{"compound": "hexagonal Ca3ZnAl3Sn2", "space_group": "#189", "method": "r²SCAN", "formation energy [eV/atom]": -0.46}
{"compound": "K6FeBr8", "space_group": "I4/mmm", "method": "r2SCAN+U+rVV10", "formation energy [eV/atom]": -1.73}
{"compound": "ScHf2Rh3", "space_group": "P4/mmm", "method": "r²SCAN", "formation energy [eV/atom]": -0.95}
{"compound": "Rb3Ca2H7", "space_group": "I4/mmm", "method": "r²SCAN", "formation energy [eV/atom]": -0.46}
{"compound": "hexagonal Ce2RhSi3", "space_group": "#191", "method": "r²SCAN", "formation energy [eV/atom]": -0.96}
{"compound": "monoclinic Tl3Sc2PuSe6", "space_group": "#12", "method": "r2SCAN+rVV10", "formation energy [eV/atom]": -1.43}
{"compound": "Sb2Se", "space_group": "P1", "method": "r2SCAN+rVV10", "formation energy [eV/atom]": -0.06}
{"compound": "rhombohedral VSb3Se8", "space_group": "#166", "method": "r2SCAN+rVV10", "formation energy [eV/atom]": -0.39}
{"compound": "cubic MgNbFe4", "space_group": "#216", "method": "r²SCAN", "formation energy [eV/atom]": 0.02}
{"compound": "rhombohedral Sc4Ru2GaSn", "space_group": "#166", "method": "r²SCAN", "formation energy [eV/atom]": -0.60}
{"compound": "monoclinic CuInHfS3", "space_group": "#11", "method": "r²SCAN", "formation energy [eV/atom]": -1.08}
{"compound": "K2HgIn2I6", "space_group": "P-1", "method": "r2SCAN+rVV10", "formation energy [eV/atom]": -0.91}
{"compound": "hexagonal antiperovskite Ba3BiN", "method": "r2SCAN+rVV10", "formation energy [eV/atom]": -1.09}
{"compound": "orthorhombic Y6RuAg5", "space_group": "#65", "method": "r²SCAN", "formation energy [eV/atom]": -0.33}
{"compound": "cubic Ba4Pa3VO12", "space_group": "#229", "method": "r²SCAN", "formation energy [eV/atom]": -3.39}
{"compound": "orthorhombic Cu2ZnF6", "space_group": "#58", "method": "r2SCAN+U", "formation energy [eV/atom]": -2.08}
{"compound": "cubic TiFeCoGa", "space_group": "#216", "method": "r²SCAN", "formation energy [eV/atom]": -0.36}
{"compound": "trigonal CoSbAsO6", "space_group": "#163", "method": "r2SCAN+U", "formation energy [eV/atom]": -1.48}
{"compound": "monoclinic Ba8SrAu5", "space_group": "#12", "method": "r²SCAN", "formation energy [eV/atom]": -0.57}
{"compound": "triclinic VNi4Pd2", "space_group": "#1", "method": "r²SCAN", "formation energy [eV/atom]": -0.07}
{"compound": "monoclinic Pt5Ga", "space_group": "#12", "method": "r²SCAN", "formation energy [eV/atom]": -0.27}
{"compound": "tetragonal ordered Hf2.5Ti0.5Ru2", "space_group": "#123", "method": "r²SCAN", "formation energy [eV/atom]": -0.68}
{"compound": "orthorhombic Hf2Zr3Cu3", "space_group": "#71", "method": "r²SCAN", "formation energy [eV/atom]": -0.06}
{"compound": "tetragonal Nb14WAl", "space_group": "#123", "method": "r²SCAN", "formation energy [eV/atom]": -0.04}